## diamond cubic Si in Fd-3m, Al on Si's site next to Au on Si's site, charge 0, spin 1, about C3v symmetry, nucleus: Si with 4 Si at 2.36 to 2.37 Å, 5.78 Å from the atom with the most spin, mean of 3 alike
HSE06 results
remark: the ground state is unsure; the isotropic part lacks core polarization
isotropic ²⁹Si hyperfine parameter A_iso: -5.48 MHz
anisotropic HF interaction constant b for ²⁹Si (defined by A∥ = a + 2b): -1.51 MHz

## 4H-silicon carbide, magnesium substitutional on silicon next to a boron substitutional on carbon, 4H polytype, charge -2, spin 1/2, on the quasi-cubic site of C and the quasi-cubic site of Si, about C3v symmetry, nucleus: Si with 4 C at 1.82 to 1.91 Å, 4.95 Å from the atom with the most spin, mean of 3 alike
DD-PBE0 on HSE06 geometries results
remark: the isotropic part lacks core polarization
isotropic ²⁹Si hyperfine parameter A_iso: -2.83 MHz
anisotropic HF interaction constant b for ²⁹Si (defined by A∥ = a + 2b): -0.78 MHz